Computed values

crystal, symmetry, theory, remark, result
cubic tricesium hexafluoroaluminate, Fm-3m, r2SCAN, without LO-TO splitting, highest zone-center phonon 565 cm⁻¹
trigonal In2GaBN4, P3m1, PBEsol, -, volume 12 Å³ per atom